Simulation summary

Q: What does HSE06 give for F on N's site next to Mn on Ga's site in wurtzite GaN [P63mc] (net spin 4 μB at charge 0 and 5 μB at charge -1) (remark: one charge is never the lowest (negative U); may be a broken-symmetry spin state; it has rearranged away from the named sites)?
A: The configuration-coordinate difference ΔQ between the q = 0 and q = -1 equilibrium geometries is 5.25 amu^½ Å and the peak atomic displacement for the 0/-1 charge-state pair is 0.59 angstrom.

Q: What does r2SCAN give for Ga_Si–Se_Si in diamond cubic silicon (spin-polarized, total moment 0 μB at charge state +1 and 1 μB at charge state 0) (remark: depends on the cell's size)?
A: The configuration-coordinate difference ΔQ between the q = +1 and q = 0 equilibrium geometries is 0.78 amu^½ Å and the peak atomic displacement for the +1/0 charge-state pair is 0.05 angstrom.

Q: What does DD-r2SCAN give for the Os_Ge defect in rutile germanium dioxide [P4₂/mnm] (spin-polarized, total moment 3 μB at charge state +1 and 2 μB at charge state 0) (remark: the spin is unsure)?
A: The configuration-coordinate difference ΔQ between the q = +1 and q = 0 equilibrium geometries is 0.99 amu^½ Å and the peak atomic displacement for the +1/0 charge-state pair is 0.05 angstrom.

Q: What does HSE06 give for interstitial O near the HfO₂/GaN(0001) interface (1.0 Å into the amorphous HfO2 from interface 1, the Ga face, (0001), of GaN against HfO2, bonded to 2 Ga + 1 N at charge +2, bonded to 1 Ga + 2 Hf at charge -2) (remark: one site in one model; the defect moves or rebonds away from this site; its depth differs with its charge; this method missed its lab check; includes rebonding)?
A: The configuration-coordinate difference ΔQ between the +2 and 0 charge states is 23.0 amu^½ Å.

Task: estimate the HSE06 result for nitrogen substituting for oxygen near the interface of amorphous HfO₂ on amorphous InGaZn₄O₇ (a-InGaZn₄O₇ side, 6.5 Å from interface 2, local coordination 1 Ga + 1 In + 2 Zn) (remark: one site in one model; a metastable level; the glass itself may hold the carrier; includes a wider rearrangement of the stack; not converged with the cell's size; an unsure charge correction; this method missed its lab check; includes rebonding).
Answer: configuration-coordinate difference ΔQ between the +4 and +3 charge states 13.2 amu^½ Å

Task: estimate the DD-r2SCAN result for Ge on Si's site next to a vacancy of O in alpha-quartz SiO2 [P3221] (net spin 1 μB at charge +1 and 0 μB at charge 0, in a metastable form at charge 0) (remark: one charge is never the lowest (negative U)).
Answer: configuration-coordinate difference ΔQ between the q = +1 and q = 0 equilibrium geometries 3.34 amu^½ Å and peak atomic displacement for the +1/0 charge-state pair 0.35 angstrom

Q: What does DD-r2SCAN give for the W_Al defect in w-aluminum nitride (spin-polarized, total moment 4 μB at charge state -1 and 5 μB at charge state -2)?
A: The configuration-coordinate difference ΔQ between the q = -1 and q = -2 equilibrium geometries is 4.92 amu^½ Å and the peak atomic displacement for the -1/-2 charge-state pair is 0.32 angstrom.

Q: What does r2SCAN give for La on Al's site next to a vacancy of O in alpha-Al2O3 [R-3c] (net spin 0 μB at charge +2 and 1 μB at charge +1, in a metastable form at charge +1)?
A: The configuration-coordinate difference ΔQ between the q = +2 and q = +1 equilibrium geometries is 1.92 amu^½ Å and the peak atomic displacement for the +2/+1 charge-state pair is 0.20 angstrom.

Q: What does r2SCAN give for S_C–Nᵢ in 4H-silicon carbide (at the h site of C, total magnetic moment 0 μ_B for q = +1 and 1 μ_B for q = 0, metastable configuration for q = 0) (remark: one charge is never the lowest (negative U))?
A: The configuration-coordinate difference ΔQ between the q = +1 and q = 0 equilibrium geometries is 1.23 amu^½ Å and the peak atomic displacement for the +1/0 charge-state pair is 0.19 angstrom.

Task: estimate the DD-r2SCAN result for a vacancy of O next to a vacancy of O in monoclinic HfO2 [P21/c] (on the O site with 4 Hf neighbours at a mean 2.20 Å and the O site with 4 Hf neighbours at a mean 2.20 Å, net spin 0 μB at charge 0 and 1 μB at charge -1, in a metastable form at charge 0).
Answer: configuration-coordinate difference ΔQ between the q = 0 and q = -1 equilibrium geometries 2.45 amu^½ Å and peak atomic displacement for the 0/-1 charge-state pair 0.10 angstrom

Task: estimate the HSE06 result for an O vacancy near the interface of GeO2 on Ge(001) (0.4 Å into the amorphous GeO2 from interface 1, at a site bonded to 2 Ge) (remark: one site in one model; one charge is only metastable; not converged with the cell's size; this method missed its lab check; includes rebonding).
Answer: configuration-coordinate difference ΔQ between the +2 and 0 charge states 23.1 amu^½ Å

Q: What does HSE06 give for O_i point defect near the interface of a-HfO₂ on a-InGa₃Zn₂O₈ (2.5 Å into amorphous HfO₂ from interface 1, bonded to 2 Hf + 1 O at charge +2 and to 3 Hf + 1 Zn at charge -2) (remark: one site in one model; includes a wider rearrangement of the stack; the defect moves or rebonds away from this site; this method missed its lab check; includes rebonding)?
A: The configuration-coordinate difference ΔQ between the 0 and -2 charge states is 17.7 amu^½ Å.

Q: What does r2SCAN give for the Ag_Si defect in zinc-blende SiGe (ordered alloy, total magnetic moment 2 μB for q = -1 and 1 μB for q = -2) (remark: the spin is unsure)?
A: The configuration-coordinate difference ΔQ between the q = -1 and q = -2 equilibrium geometries is 1.83 amu^½ Å and the peak atomic displacement for the -1/-2 charge-state pair is 0.08 angstrom.

Task: estimate the HSE06 result for the Pt_Zn defect in wurtzite zinc oxide (N↑ − N↓ equivalent to 0 μB at q = 0 and 1 μB at q = -1, higher-lying local minimum at q = 0).
Answer: configuration-coordinate difference ΔQ between the q = 0 and q = -1 equilibrium geometries 3.37 amu^½ Å and peak atomic displacement for the 0/-1 charge-state pair 0.23 angstrom

Q: What does HSE06 give for interstitial O near the interface of amorphous HfO2 on amorphous In2O3 (6.9 Å into the amorphous In2O3 from interface 1, bonded to 2 O at charge +2, bonded to 4 In at charge -2) (remark: one site in one model; a metastable level; the glass itself may hold the carrier; its depth differs with its charge; this method missed its lab check; includes rebonding)?
A: The configuration-coordinate difference ΔQ between the +1 and 0 charge states is 14.1 amu^½ Å.

Task: estimate the HISS result for the Ni_Si defect in Si₂N₂O (disilicon dinitride oxide) [Cmc2₁] (spin-polarized, total moment 5 μB at charge state +1 and 4 μB at charge state 0) (remark: the spin is unsure).
Answer: configuration-coordinate difference ΔQ between the q = +1 and q = 0 equilibrium geometries 1.60 amu^½ Å and peak atomic displacement for the +1/0 charge-state pair 0.13 angstrom

Q: What does r2SCAN give for the v_S defect in cubic zinc sulfide (spin-polarized, total moment 1 μB at charge state +1 and 0 μB at charge state 0) (remark: one charge is never the lowest (negative U))?
A: The configuration-coordinate difference ΔQ between the q = +1 and q = 0 equilibrium geometries is 10.51 amu^½ Å and the peak atomic displacement for the +1/0 charge-state pair is 0.68 angstrom.

Task: estimate the HSE06 result for the N_O defect in HfZrO₄ (HZO) [Pc] (2Hf+2Zr-coordinated O site (mean 2.19 Å), net spin polarization 0 μB in the +5 charge state and 1 μB in the +4 charge state, +5 state taken in its metastable configuration) (remark: it has rearranged away from the named sites; one charge is never the lowest (negative U); an unsure charge correction; a lower structure may be missing).
Answer: configuration-coordinate difference ΔQ between the q = +5 and q = +4 equilibrium geometries 3.04 amu^½ Å and peak atomic displacement for the +5/+4 charge-state pair 0.19 angstrom

Task: estimate the HSE06 result for the C-for-Si substitution in the near-interface region of SiO₂ on polar-oriented 4H-SiC (interface 2 between 4H-SiC (C face, (0001̄)) and amorphous SiO₂, 1.3 Å into the SiO₂, 4 O nearest neighbours) (remark: one site in one model; this method missed its lab check; includes rebonding).
Answer: configuration-coordinate difference ΔQ between the +2 and 0 charge states 5.4 amu^½ Å

Q: What does HSE06 give for interstitial H near the SiO₂/GaN(11̄00) interface (on the a-SiO₂ side, 3.5 Å from interface 2, bonds: 1 O at charge +1, 1 Si at charge -1) (remark: one site in one model; one charge is only metastable; its depth differs with its charge; this method missed its lab check; includes rebonding)?
A: The configuration-coordinate difference ΔQ between the +1 and 0 charge states is 3.1 amu^½ Å.

Task: estimate the r2SCAN result for the Cu_Ti defect in tetragonal strontium titanate (spin-polarized, total moment 1 μB at charge state +2 and 0 μB at charge state +1) (remark: depends on the cell's size; may include a distortion of the host itself).
Answer: configuration-coordinate difference ΔQ between the q = +2 and q = +1 equilibrium geometries 2.49 amu^½ Å and peak atomic displacement for the +2/+1 charge-state pair 0.12 angstrom

Task: estimate the HISS result for P on Ge's site next to Sb on Ge's site in diamond-cubic Ge [Fd-3m] (net spin 0 μB at charge +2 and 1 μB at charge +1) (remark: one charge is never the lowest (negative U); the pair isn't bound at some charges).
Answer: configuration-coordinate difference ΔQ between the q = +2 and q = +1 equilibrium geometries 2.67 amu^½ Å and peak atomic displacement for the +2/+1 charge-state pair 0.23 angstrom

Q: What does HSE06 give for a near-interface Si vacancy, SiO₂ on relaxed (001) Si₀.₂₅Ge₀.₇₅ (mixed O/Si coordination (2 O, 2 Si), 0.2 Å inside a-SiO₂ from interface 1) (remark: one site in one model; the defect moves or rebonds away from this site; includes a wider rearrangement of the stack; not converged with the cell's size; this method missed its lab check; includes rebonding)?
A: The configuration-coordinate difference ΔQ between the 0 and -2 charge states is 23.2 amu^½ Å.

Task: estimate the DD-r2SCAN result for C_Si–Ti_Si in β-silicon nitride [P6₃/m] (N↑ − N↓ equivalent to 1 μB at q = -1 and 0 μB at q = -2, higher-lying local minimum at q = -2) (remark: it has rearranged away from the named sites).
Answer: configuration-coordinate difference ΔQ between the q = -1 and q = -2 equilibrium geometries 5.35 amu^½ Å and peak atomic displacement for the -1/-2 charge-state pair 0.63 angstrom